## amorphous HfO2 with 6.7 OH/nm², (cyclopentadienyl)trimethoxohafnium adsorbed on a full inhibitor layer of (dimethylamino)trimethylsilane (bound by SiMe3(NMe2) + H* → SiC3H9* + C2H7N; 2.5 per nm²), less one molecule per cell,, at a gas pressure of 10 Pa, in a 1.19 nm² simulation cell
transition-state theory on rev-vdW-DF2//r2SCAN+rVV10 results
remark: not checked against measurements; one patch of a glass that a learned potential made; with estimated vibrations
log10 of the equilibrium fractional coverage by the intact molecule, ignoring reactions (250 °C): -8.0

## clean W(110), MoF6 adsorbed on a full inhibitor layer of butylphosphonic acid (bound by BuPO3H2 → PC4H10O3* + ½ H2; 5.4 per nm²), at a gas pressure of 10 Pa, in a 1.48 nm² simulation cell
transition-state theory on optB88-vdW//r2SCAN+rVV10 results
remark: not checked against measurements; each molecule is taken to wait as the bound ion; the adsorbed precursor is ionized, so this holds only at about one per cell; with estimated vibrations
log10 of the equilibrium fractional coverage by the intact molecule, ignoring reactions (400 °C): 0.0

## Ru(0001), with a full layer of H in fcc hollows, tetrakis(dimethylamido)hafnium adsorbed, 1.01 nm² cell, gas at 10 Pa
transition-state theory on optB88-vdW//r2SCAN+rVV10 results
remark: not checked against measurements; another reaction may be faster
log10 of the equilibrium fractional coverage by the intact molecule, ignoring reactions (250 °C): -5.6

## α-cristobalite SiO2(101) with 4.9 single silanols per nm², (cyclopentadienyl)tris(dimethylamido)hafnium adsorbed, 1.63 nm² cell, gas at 10 Pa
transition-state theory on rev-vdW-DF2//r2SCAN+rVV10 results
remark: not checked against measurements
log10 of the equilibrium fractional coverage by the intact molecule, ignoring reactions (250 °C): -6.9

## clean Cu(111), HfCl4 adsorbed on a full inhibitor layer of isopropanol (bound by iPrOH → C3H7O* + ½ H2; 3.4 per nm²), at a gas pressure of 10 Pa, in a 1.48 nm² simulation cell
transition-state theory on rev-vdW-DF2//r2SCAN+rVV10 results
remark: not checked against measurements; the adsorbed precursor has a lower state, perhaps behind a barrier; with estimated vibrations
log10 of the equilibrium fractional coverage by the intact molecule, ignoring reactions (250 °C): -9.9

## bare TiN(100), RuO4 adsorbed on a full inhibitor layer of 1-octanethiol (bound by OctSH → C8H17S* + ½ H2; 5.6 per nm²), less one molecule per cell,, 1.78 nm² cell, gas at 10 Pa
transition-state theory on rev-vdW-DF2//r2SCAN+rVV10 results
remark: not checked against measurements; the reference layer relaxed to a lower form; with estimated vibrations
log10 of the equilibrium fractional coverage by the intact molecule, ignoring reactions (250 °C): 0.0

## clean Mo(110), AlCl3 adsorbed on a full inhibitor layer of aniline (bound by aniline → C6H6N* + ½ H2; 2.6 per nm²), at a gas pressure of 10 Pa, in a 1.54 nm² simulation cell
transition-state theory on rev-vdW-DF2//r2SCAN+rVV10 results
remark: not checked against measurements; with estimated vibrations
log10 of the equilibrium fractional coverage by the intact molecule, ignoring reactions (250 °C): 0.0